Calculated properties

GGA-PBEsol predicts that the band of the O-H stretch of weakly hydrogen-bonded OH bonded to Si (the lower in wavenumber of 2 such; one mode per cell) at the reacting site before the step O-SiMe3* + HfCl4 → O-HfCl3* + SiMe3Cl (earlier: SiMe3(NMe2) binds at O-H and loses NMe2 as HNMe2) on α-cristobalite SiO2(101) with 4.9 single silanols per nm² (1.6 nm² cell) (remark: not checked against measurements; rough, from few k-points) has a sum of the two in-plane components of the infrared intensity per cell of 560 km/mol.